Computed values

ZrI$_2$ (Pmn2$_1$) by rev-vdW-DF2 (remark: not checked against measurements) → harmonic formation enthalpy at 298 K relative to solid Zr and gaseous I2 at 1 bar -1.173 eV/atom
Sc$_7$P$_3$ (P6$_3$mc) by RPBE//rev-vdW-DF2 (remark: not checked against measurements) → heat of formation at 298 K from solid scandium and black phosphorus, with harmonic phonons -0.949 eV/atom
VF$_5$ (Pnma) by RPBE//rev-vdW-DF2 (remark: not checked against measurements; has imaginary modes) → harmonic formation enthalpy at 298 K relative to solid V and gaseous F$_2$ at 1 bar -2.612 eV/atom
D022 VAl$_3$ by optB88-vdW//rev-vdW-DF2 → ΔH$_f$(298 K), harmonic approximation -0.281 eV/atom
β-MoB$_2$ (R$\bar{3}$m) by r²SCAN+rVV10//rev-vdW-DF2 (remark: not checked against measurements) → ΔH$_f$(298 K), harmonic approximation -0.467 eV/atom
β′-CuZn by rev-vdW-DF2 (remark: not checked against measurements; has imaginary modes) → ΔH$_f$(298 K), harmonic approximation -0.088 eV/atom
zinc-blende AlP (F-43m) by RPBE//rev-vdW-DF2 (remark: not checked against measurements; has imaginary modes) → heat of formation at 298 K from solid aluminum and black phosphorus, with harmonic phonons -0.649 eV/atom
C40 VSi$_2$ (P6$_2$22) by rev-vdW-DF2 → ΔH$_f$(298 K), harmonic approximation -0.439 eV/atom
MoAl$_{12}$ (Im$\bar{3}$) by optB88-vdW//rev-vdW-DF2 → ΔH$_f$(298 K), harmonic approximation -0.137 eV/atom
Sc$_5$Cl$_8$ (C2/m) by optB88-vdW//rev-vdW-DF2 (remark: not checked against measurements; has imaginary modes; open d shells are described poorly without a U) → harmonic formation enthalpy at 298 K relative to solid Sc and gaseous Cl$_2$ at 1 bar -2.030 eV/atom
Ta$_4$N$_5$ (I4/m) by optB88-vdW//rev-vdW-DF2 (remark: not checked against measurements) → harmonic formation enthalpy at 298 K relative to solid Ta and gaseous N$_2$ at 1 bar -1.265 eV/atom
MoAl$_3$ (C2/m) by optB88-vdW//rev-vdW-DF2 → ΔH$_f$(298 K), harmonic approximation -0.313 eV/atom